| Compound | Case | Functional | Remark | Result |
|---|---|---|---|---|
| V at an Ta site in a-Ta50N32O18 | average over sites | r2SCAN | not checked against measurements; a learned potential made the glass | substitution energy relative to bulk V and bulk Ta -0.41 eV |
| Bi substituting for Pd in amorphous Pd80Si20 | average over sites | RPBE on r2SCAN geometries | not checked against measurements; a learned potential made the glass | substitution energy relative to bulk Bi and bulk Pd 0.89 eV |
| Ir at one Si site 5.4 Å deep in the Si-terminated C49-TiSi2(021) slab | setting with a < c < b | BEEF-vdW on rescaled rev-vdW-DF2 geometries | the same calculation in rev-vdW-DF2 missed its lab check on pure metals; the real surface would probably be partly covered by its own adatoms | energy to replace one silicon atom with iridium using the elemental solids as reservoirs 0.93 eV |
| Ru(10-11) slab with a single Ta-for-Ru substitution at 2.3 Å depth | - | rev-vdW-DF2 | this method missed its lab check on pure metals | energy to replace one ruthenium atom with tantalum using the elemental solids as reservoirs -1.02 eV; E_segr from a like site at 4.4 Å depth to this site (negative if exothermic) -0.27 eV |
| one As atom replacing an Ni atom in the topmost plane of the spin-polarized, ferromagnetic Ni(100) surface | - | BEEF-vdW on rescaled rev-vdW-DF2 geometries | the same calculation in rev-vdW-DF2 missed its lab check on pure metals | E_f(As_Ni) vs. AsH3(g) − 3/2 H2(g) and FM solid Ni -2.32 eV; E_segr from a like site at 5.2 Å depth to this site (negative if exothermic) -1.14 eV |
| Ir_Ti defect 1.1 Å beneath the Si/Ti-terminated (0001) surface of Ti5Si3 | - | BEEF-vdW on rescaled rev-vdW-DF2 geometries | the same calculation in rev-vdW-DF2 missed its lab check on pure metals | energy to replace one titanium atom with iridium using the elemental solids as reservoirs -0.39 eV; E_segr from a like site at 3.8 Å depth to this site (negative if exothermic) -0.15 eV |
| Ga on W's site in amorphous W50Si20N30 | mean over sites | RPBE on r2SCAN geometries | not checked against measurements; a learned potential made the glass; the glass settled further at some sites | substitution energy relative to bulk Ga and bulk W 0.98 eV |
| Ir(100) slab with a single Sc-for-Ir substitution at 3.8 Å depth | - | RPBE on rescaled rev-vdW-DF2 geometries | the same calculation in rev-vdW-DF2 missed its lab check on pure metals; the real surface reconstructs, unlike this one | energy to replace one iridium atom with scandium using the elemental solids as reservoirs -1.78 eV |
| Zr substituting for one Si atom at a depth of 2.1 Å in Sc-terminated ScSi(010) | unit-cell axes c < a < b, Zr not retained on the lattice site | r2SCAN+rVV10 on rescaled rev-vdW-DF2 geometries | the same calculation in rev-vdW-DF2 missed its lab check on pure metals; a host atom moved far off its site | energy to replace one silicon atom with zirconium using the elemental solids as reservoirs 3.14 eV |
| single Zr-for-Al substitution in the uppermost atomic plane of Al(111) | - | BEEF-vdW on rescaled rev-vdW-DF2 geometries | the same calculation in rev-vdW-DF2 missed its lab check on pure metals | energy to replace one aluminum atom with zirconium using the elemental solids as reservoirs -0.88 eV; E_segr from a like site at 4.7 Å depth to this site (negative if exothermic) 0.44 eV |
| Zr on Ti's site in amorphous TiSi | mean over sites | r2SCAN | not checked against measurements; a learned potential made the glass | substitution energy relative to bulk Zr and bulk Ti -0.09 eV |
| Zr in place of one Cu atom 2.1 Å below the Cu(111) surface | - | rev-vdW-DF2 | this method missed its lab check on pure metals | energy to replace one copper atom with zirconium using the elemental solids as reservoirs 0.34 eV; E_segr from a like site at 4.1 Å depth to this site (negative if exothermic) -0.14 eV |
| As_Ti defect 3.1 Å beneath the Si/Ti-terminated (210) surface of TiSi | in the b < c < a setting, As leaves the lattice site during relaxation | BEEF-vdW on rescaled rev-vdW-DF2 geometries | the same calculation in rev-vdW-DF2 missed its lab check on pure metals | ΔE for host + AsH3(g) → host with As in place of one Ti + 3/2 H2(g) + Ti(s) 2.73 eV; E_segr from a like site at 5.1 Å depth to this site (negative if exothermic) -0.54 eV |
| La substituting for Zr in amorphous Cu50Zr50 | average over sites | PBEsol on r2SCAN geometries | not checked against measurements; a learned potential made the glass; only 1 site gave a value | substitution energy relative to bulk La and bulk Zr 0.76 eV |
| Ni/Si-terminated NiSi(010) with one Ni atom 0.1 Å below the surface replaced by Ag | crystal axes b, a, c in order of increasing length | BEEF-vdW on rescaled rev-vdW-DF2 geometries | the same calculation in rev-vdW-DF2 missed its lab check on pure metals | energy to replace one nickel atom with silver, using solid silver and ferromagnetic solid nickel as reservoirs 0.78 eV; E_segr from a like site at 5.0 Å depth to this site (negative if exothermic) -1.72 eV |
| substitutional Sc on one Al site 5.3 Å below the Al-terminated Al3Ta(110) surface | - | rev-vdW-DF2 | this method missed its lab check on pure metals | energy to replace one aluminum atom with scandium using the elemental solids as reservoirs 0.98 eV |